compound	symmetry	system	method	remark	result
orthorhombic Sc₂Cu₂Sn(110) surface	Cmmm	7.9 Å thick	HSE06	-	density of electronic states g(E) within roughly 0.2 eV on either side of the Fermi level 0.546 states/eV per atom
monoclinic MnFeS₃(010) surface	P2₁/m	8.1 Å thick	LDA	doubtful	density of electronic states g(E) within roughly 0.2 eV on either side of the Fermi level 0.741 states/eV per atom; DOS spin polarization near EF -6.35 %; maximum site-projected spin moment 1.998 μ_B
HfCoAl2	-	(001) film, about 13 Å thick (on the ordered crystal's own axes), with Sn for the outermost Al	mBEEF	-	density of electronic states g(E) within roughly 0.2 eV on either side of the Fermi level 0.673 states/eV per atom
tetragonal Zr₄NiBi₂(101) surface	I4/mcm	4.6 Å thick	r2SCAN+rVV10	-	density of electronic states g(E) within roughly 0.2 eV on either side of the Fermi level 0.838 states/eV per atom
tetragonal Sc₃PdAg₂	P4/mmm	-	vdW-DF-C09	-	density of electronic states g(E) within roughly 0.2 eV on either side of the Fermi level 0.824 states/eV per atom
rhombohedral Co₂AgSn₄(0001) surface	R-3m	9.0 Å thick	PBEsol	doubtful	density of electronic states g(E) within roughly 0.2 eV on either side of the Fermi level 0.615 states/eV per atom
monoclinic CuIn₂Sb₂	P2₁/c	-	r2SCAN	-	density of electronic states g(E) within roughly 0.2 eV on either side of the Fermi level 0.338 states/eV per atom
orthorhombic Y₃Ni₂Si₂(010) surface	Immm	8.1 Å thick	optPBE-vdW	-	density of electronic states g(E) within roughly 0.2 eV on either side of the Fermi level 0.975 states/eV per atom